Calculated properties

crystal & space group & method & elastic shear modulus [GPa] & Young's modulus of elasticity [GPa] & lateral contraction ratio ν & density [g/cm^3] & B [GPa] & universal elastic anisotropy index \\
\hline
NbNiAs & Pnma & r²SCAN & 78.9 & 209 & 0.33 & 8.87 & 200 & 0.14 \\
Lu$_{2}$Cu$_{2}$O$_{5}$ & Pna2$_{1}$, orthorhombic & r²SCAN & 59.0 & 155 & 0.32 & 8.24 & 139 & 0.42 \\